Simulation summary

[DFT-r2SCAN] Li3Ag2Ge3 (Pn-3m): perceptual lightness L* = 90, CIE a* = -1, CIELAB b* (+ yellow, − blue) = 4, CIE 1976 a,b chroma = 4
[DFT-r2SCAN] TbCoGa5 (No. 123): perceptual lightness L* = 78, CIE a* = 0.00, CIELAB b* (+ yellow, − blue) = -7, CIE 1976 a,b chroma = 7
[DFT-r2SCAN] SrAgZnGe2 (I-4m2): perceptual lightness L* = 73, CIE a* = 2, CIELAB b* (+ yellow, − blue) = -4, CIE 1976 a,b chroma = 5
[DFT-r2SCAN] HfNiCu (Cmmm): perceptual lightness L* = 73, CIE a* = 1, CIELAB b* (+ yellow, − blue) = -3, CIE 1976 a,b chroma = 4
[DFT-r2SCAN] PtSbS (No. 29): perceptual lightness L* = 73, CIE a* = 3, CIELAB b* (+ yellow, − blue) = 4, CIE 1976 a,b chroma = 5
[DFT-r2SCAN] Ca7Sb3N2 (No. 65): perceptual lightness L* = 57, CIE a* = -1, CIELAB b* (+ yellow, − blue) = -10, CIE 1976 a,b chroma = 10
[DFT-r2SCAN] CaRuRhAs2 (No. 119): perceptual lightness L* = 75, CIE a* = -2, CIELAB b* (+ yellow, − blue) = 4, CIE 1976 a,b chroma = 4
[DFT-r2SCAN] Ag4F3 (No. 38): perceptual lightness L* = 51, CIE a* = 14, CIELAB b* (+ yellow, − blue) = 2, CIE 1976 a,b chroma = 14
[DFT-r2SCAN] In5Se (No. 123): perceptual lightness L* = 91, CIE a* = 1, CIELAB b* (+ yellow, − blue) = 1, CIE 1976 a,b chroma = 1
[r2SCAN+rVV10] BaYbMgAs2 (Cmc21): perceptual lightness L* = 63, CIE a* = -4, CIELAB b* (+ yellow, − blue) = -4, CIE 1976 a,b chroma = 6
[DFT-r2SCAN] RhAu2Sn4 (No. 12): perceptual lightness L* = 83, CIE a* = 0.00, CIELAB b* (+ yellow, − blue) = -1, CIE 1976 a,b chroma = 1
[DFT-r2SCAN] Ba2CaAsO6 (Fm-3m): perceptual lightness L* = 31, CIE a* = -1, CIELAB b* (+ yellow, − blue) = -4, CIE 1976 a,b chroma = 5
[DFT-r2SCAN] Nb4WMo5 (No. 123): perceptual lightness L* = 79, CIE a* = 2, CIELAB b* (+ yellow, − blue) = -1, CIE 1976 a,b chroma = 2
[DFT-r2SCAN] TiRh3 (Pm-3m): perceptual lightness L* = 84, CIE a* = 4, CIELAB b* (+ yellow, − blue) = -5, CIE 1976 a,b chroma = 6
[DFT-r2SCAN] HfZrBi (No. 62): perceptual lightness L* = 76, CIE a* = -1, CIELAB b* (+ yellow, − blue) = 4, CIE 1976 a,b chroma = 4
[DFT-r2SCAN] ScHf2Pd9 (No. 123): perceptual lightness L* = 82, CIE a* = -1, CIELAB b* (+ yellow, − blue) = -5, CIE 1976 a,b chroma = 5
[DFT-r2SCAN] V4Ru3Ir (No. 47): perceptual lightness L* = 80, CIE a* = 3, CIELAB b* (+ yellow, − blue) = -2, CIE 1976 a,b chroma = 3
[r2SCAN+rVV10] La5ZnSe4 (I4/mmm): perceptual lightness L* = 66, CIE a* = 7, CIELAB b* (+ yellow, − blue) = 18, CIE 1976 a,b chroma = 20
[DFT-r2SCAN] HfTaB3 (No. 63): perceptual lightness L* = 77, CIE a* = 0.00, CIELAB b* (+ yellow, − blue) = 2, CIE 1976 a,b chroma = 2
[DFT-r2SCAN] Mg3Ir3Ga2 (No. 71): perceptual lightness L* = 77, CIE a* = 0.00, CIELAB b* (+ yellow, − blue) = 4, CIE 1976 a,b chroma = 4
[DFT-r2SCAN] LiFeAs (P4/nmm): perceptual lightness L* = 73, CIE a* = -1, CIELAB b* (+ yellow, − blue) = 5, CIE 1976 a,b chroma = 5
[DFT-r2SCAN] Sr2Zn2Si (No. 12): perceptual lightness L* = 74, CIE a* = 0.00, CIELAB b* (+ yellow, − blue) = 7, CIE 1976 a,b chroma = 7
[DFT-r2SCAN] Nb2RhPd6 (No. 12): perceptual lightness L* = 82, CIE a* = 0.00, CIELAB b* (+ yellow, − blue) = -1, CIE 1976 a,b chroma = 1
[DFT-r2SCAN] CuSc5Se4 (No. 87): perceptual lightness L* = 67, CIE a* = 4, CIELAB b* (+ yellow, − blue) = 9, CIE 1976 a,b chroma = 10
[DFT-r2SCAN] Hf2NbZn (No. 123): perceptual lightness L* = 79, CIE a* = 1, CIELAB b* (+ yellow, − blue) = 0.00, CIE 1976 a,b chroma = 1
[r2SCAN+rVV10] In2TaNb2S6 (No. 155): perceptual lightness L* = 66, CIE a* = 0.00, CIELAB b* (+ yellow, − blue) = -8, CIE 1976 a,b chroma = 8
[DFT-r2SCAN] GdThPd2 (Amm2): perceptual lightness L* = 75, CIE a* = -1, CIELAB b* (+ yellow, − blue) = 5, CIE 1976 a,b chroma = 5
[DFT-r2SCAN] Pd6In5Sn (No. 65): perceptual lightness L* = 79, CIE a* = 1, CIELAB b* (+ yellow, − blue) = 7, CIE 1976 a,b chroma = 7
[DFT-r2SCAN] Sr2Ni5Si4 (No. 12): perceptual lightness L* = 76, CIE a* = -1, CIELAB b* (+ yellow, − blue) = 9, CIE 1976 a,b chroma = 9
[DFT-r2SCAN] RhSbSe (No. 31): perceptual lightness L* = 76, CIE a* = 0.00, CIELAB b* (+ yellow, − blue) = -2, CIE 1976 a,b chroma = 2
[DFT-r2SCAN] CaIrIn (No. 189): perceptual lightness L* = 82, CIE a* = -2, CIELAB b* (+ yellow, − blue) = 1, CIE 1976 a,b chroma = 2
[DFT-r2SCAN] CaY3Se4 (I4/mmm): perceptual lightness L* = 68, CIE a* = 23, CIELAB b* (+ yellow, − blue) = 65, CIE 1976 a,b chroma = 69